When a (001) slab of CoCu3Sn6 intermetallic (P2_1/c, monoclinic) (4.6 Å thick) is calculated with DFT-r2SCAN, the density of states within about 0.2 eV of the Fermi level is 0.588 states/eV per atom.